SrCdS2 (P6_3mc, #186)
functional: r²SCAN
D_calc: 4.05 g/cm^3
cohesive energy: 3.71 eV atom⁻¹

La3MoO6 (R-3, #148)
functional: r²SCAN
D_calc: 6.21 g/cm^3
signed distance to the hull of all other phases (positive above): 107 meV atom⁻¹
cohesive energy: 6.63 eV atom⁻¹

Cu2AsF (P1, #1)
functional: r2SCAN+rVV10
D_calc: 6.49 g/cm^3
signed distance to the hull of all other phases (positive above): 48 meV atom⁻¹
cohesive energy: 3.77 eV atom⁻¹
total DOS at the Fermi energy: 0.25 per eV per atom

Y2Sc2ZrP3 (P2_12_12_1, #19)
functional: r2SCAN+rVV10
D_calc: 4.69 g/cm^3
cohesive energy: 5.56 eV atom⁻¹
total DOS at the Fermi energy: 0.633 per eV per atom

CsMn2SbBr2 (P6_3/mmc, #194)
functional: r²SCAN
D_calc: 4.22 g/cm^3
signed distance to the hull of all other phases (positive above): 146 meV atom⁻¹
cohesive energy: 3.01 eV atom⁻¹

NiPtTaTe2 (Pnma, #62)
functional: r2SCAN+rVV10
D_calc: 10.92 g/cm^3
signed distance to the hull of all other phases (positive above): 75 meV atom⁻¹
cohesive energy: 5.31 eV atom⁻¹
total DOS at the Fermi energy: 0.55 per eV per atom

ZrTiVO6 (Pna2_1, #33)
functional: r2SCAN+U
D_calc: 5.05 g/cm^3
signed distance to the hull of all other phases (positive above): 22 meV atom⁻¹

Al2Ge (Pmma, #51)
functional: r²SCAN
D_calc: 3.77 g/cm^3
signed distance to the hull of all other phases (positive above): 80 meV atom⁻¹
cohesive energy: 3.61 eV atom⁻¹
total DOS at the Fermi energy: 0.33 per eV per atom

AlMo3N5 (C2/m, #12)
functional: r²SCAN
D_calc: 6.99 g/cm^3
cohesive energy: 5.71 eV atom⁻¹
total DOS at the Fermi energy: 0.101 per eV per atom

K8MnGa4Al3O16(OH)4 (P1, #1)
functional: r²SCAN
D_calc: 3.07 g/cm^3
signed distance to the hull of all other phases (positive above): 30 meV atom⁻¹
cohesive energy: 4.50 eV atom⁻¹

TiAsO3 (P-1, #2)
functional: r2SCAN+U+rVV10
D_calc: 4.15 g/cm^3
signed distance to the hull of all other phases (positive above): 175 meV atom⁻¹

La4NiZr2N7 (Immm, #71)
functional: r²SCAN
D_calc: 6.39 g/cm^3
signed distance to the hull of all other phases (positive above): 66 meV atom⁻¹
cohesive energy: 6.11 eV atom⁻¹
total DOS at the Fermi energy: 0.06 per eV per atom

Ti2P (Pnma, #62)
functional: r²SCAN
D_calc: 4.77 g/cm^3
signed distance to the hull of all other phases (positive above): -20 meV atom⁻¹
cohesive energy: 5.42 eV atom⁻¹
total DOS at the Fermi energy: 0.80 per eV per atom
measured: Ti2P (phase not stated): density = 4.67 g/cm³ (X-ray)

Co3Sn3As4 (P2_1/c, #14)
functional: r2SCAN+rVV10
D_calc: 7.65 g/cm^3
signed distance to the hull of all other phases (positive above): 99 meV atom⁻¹
cohesive energy: 3.85 eV atom⁻¹
total DOS at the Fermi energy: 0.27 per eV per atom

Nb4Tc2O15 (P-1, #2)
functional: r²SCAN
D_calc: 5.41 g/cm^3
cohesive energy: 6.26 eV atom⁻¹

Tl3LuCd4Zn6Mn2Sc2S18 (P2/m)
functional: r²SCAN
D_calc: 4.93 g/cm^3
signed distance to the hull of all other phases (positive above): 26 meV atom⁻¹
cohesive energy: 3.69 eV atom⁻¹
total DOS at the Fermi energy: 0.00 per eV per atom